r²SCAN + spin-orbit coupling gives NbV₂S₆ in C2/m a magnetocrystalline anisotropy constant of 0.0065 MJ/m³ and a magnetic anisotropy energy (MAE) of 0.0035 meV per magnetic atom.
DFT (r2SCAN) gives AgSn₄(PO₄)₆ in P1̄ (calculated at 300 K) an intragranular κ_lat along the a axis (grain size 100 nm) of 1.4 W/mK, a lattice thermal conductivity along the b axis within a single 100 nm grain of 1.4 W/mK and a κL ∥ c (within one 100 nm grain) of 1.6 W/mK.
DFT (r2SCAN) gives La₄CoRh in C2/m an electron spin polarisation at εF of 4 %.
DFT (r2SCAN) gives Y₅Sc₄Pt₄ in I4/m an EFG Vzz (Pt) of 18.1 ×10²¹ V/m² and a ηQ(Pt) of 0.06.
DFT (r2SCAN) gives Dy₂Au₂Sn in P4₂/mnm an EFG Vzz (Au) of -10.3 ×10²¹ V/m², a ηQ(Au) of 0.03, a size of the Au NMR quadrupolar coupling CQ of 136 MHz and a max. NQR freq. (Au) of 68.0 MHz.
r²SCAN + spin-orbit coupling gives Y₃CuSiS₇ in P6₃ a σa/τ (undoped, 900 K) of 2e-05 ×10¹⁸ per Ω m s and an intrinsic σ/τ along c at 900 K of 3e-05 ×10¹⁸ per Ω m s.
r²SCAN+rVV10 and r²SCAN gives o-silicon phosphide a hole effective mass including the polaron correction of 1.1 m₀.
r²SCAN + spin-orbit coupling predicts that Fe₂TiAl in P4/mmm has a magnetocrystalline anisotropy constant of -0.47 MJ/m³ and a magnetic anisotropy energy (MAE) of -0.077 meV per magnetic atom.
DFT (r2SCAN) predicts that Fe5Ir in P4/mmm has a lowest volume plasmon energy Ep of 14.74 eV and a width of the hyperbolic region of 0.00 eV.
DFT (r2SCAN) gives CaIr₆Al₁₂ in R3̄m an EFG Vzz (Ir) of 8.49 ×10²¹ V/m² and a ηQ(Ir) of 0.99.
r²SCAN+rVV10 gives Tl₃Sc₃NpSe₈ in R3̄m a mean Bader atomic volume of thallium of 30.5 Å3, a mean Bader atomic volume of scandium of 10.9 Å3, a mean Bader atomic volume of neptunium of 19.9 Å3 and a mean Bader atomic volume of selenium of 33.3 Å3.
r²SCAN + spin-orbit coupling predicts that Fe₄CoNi in C2/m has a magnetic anisotropy energy (MAE) of 0.025 meV per magnetic atom and a magnetocrystalline anisotropy field μ₀H_A of 0.36 T.
DFT (r2SCAN) predicts that V4AuSnC2 in P-6m2 has an EFG Vzz (C) of 0.11 ×10²¹ V/m² and a ηQ(C) of 0.31.
DFT (r2SCAN) gives gold(II) sulfate (AuSO₄) in C2/c an EFG Vzz (Au) of -7.38 ×10²¹ V/m², a ηQ(Au) of 0.52, a size of the Au NMR quadrupolar coupling CQ of 97.6 MHz, a max. NQR freq. (Au) of 50.9 MHz and a ηQ(S) of 0.14.
r²SCAN + spin-orbit coupling predicts that BaLaCo₄As₄ in P4/mmm has an orbital contribution to the La magnetic moment with spins oriented along the c axis of -0.006 Bohr magnetons and a La orbital moment for magnetization along the a axis of 0.010 Bohr magnetons.
DFT (r2SCAN) gives AuSn on BeTe(110) an interface energy E_int of 0.71 J/m2.
DFT (r2SCAN) gives cadmium hexacyanoruthenate(II) (Cd₂Ru(CN)₆) in P3̄1m (calculated at 300 K) a lattice heat conductivity of 2.6 W/mK, a phonon thermal conductivity of the isotopically pure crystal of 2.7 W/mK, a κph with boundary scattering for 100 nm grains of 1.9 W/mK, a lattice contribution to the thermal diffusivity of 1.4 mm²/s and a heat-capacity-weighted phonon–phonon linewidth in per cent of frequency of 3.5.
r²SCAN+rVV10 gives BaLaGa in P4/nmm an EFG Vzz (Ba) of 1.03 ×10²¹ V/m², a ηQ(Ba) of 0.20, a size of the Ba NMR quadrupolar coupling CQ of 5.89 MHz, a max. NQR freq. (Ba) of 2.96 MHz, an EFG Vzz (La) of 11.8 ×10²¹ V/m² and a ηQ(La) of 0.00.
r²SCAN + spin-orbit coupling predicts that Cr₃NiSb₄ in P3̄m1 has a magnetocrystalline anisotropy constant of 0.45 MJ/m³, a magnetic anisotropy energy (MAE) of 0.11 meV per magnetic atom, a magnetocrystalline anisotropy field μ₀H_A of 3.6 T, a magnetic hardness parameter κ of 2.38 and a theoretical (BH)_max of 20 kJ/m³.
r²SCAN+U gives Mn₂FeO₄ in C2/c a hydrostatic pressure coefficient of the energy gap of -8.0 meV/GPa, a calculated slope of Eg versus the natural logarithm of volume of 1.31 eV, a calculated derivative of the smallest direct gap with respect to ln V of 1.39 eV, a volume scaling exponent of the magnetic moment of 0.19 and an incompressibility K of 163 GPa.
GW (G0W0@r²SCAN) gives La₂AgCuO₂Se₂ in P4̄m2 a calculated minimum direct band gap of 2.53 eV, a calculated band gap with SOC of 2.46 eV and a calculated SOC-corrected minimum direct gap of 2.46 eV.
r²SCAN+rVV10 with HSE06 band edges predicts that BiTeI on InSe (remark: this method failed a lab check: barrier for holes) has a barrier height for holes going from InSe to BiTeI of -0.164 eV.
DFT (r2SCAN) gives Pt₅P₂ in C2/c an optical dielectric constant (real part, 633 nm) of 0.71.
r²SCAN + spin-orbit coupling predicts that Sr₂FeSbO₆ in I4/m has an orbital contribution to the Fe magnetic moment with spins oriented along the c axis of 0.015 Bohr magnetons and a Fe orbital moment for magnetization along the a axis of 0.015 Bohr magnetons.